Computed values

compound; functional; remark; Ehrlich-Schwoebel barrier by exchange (descent saddle less terrace saddle) [eV]
a single Ru adatom at an A step (with a square microfacet), with Al in every third site of its edge, of Ru(0001); RPBE; "the same calculation in r2SCAN+rVV10 missed its lab check on barriers; the added element's arrangement is assumed"; -0.049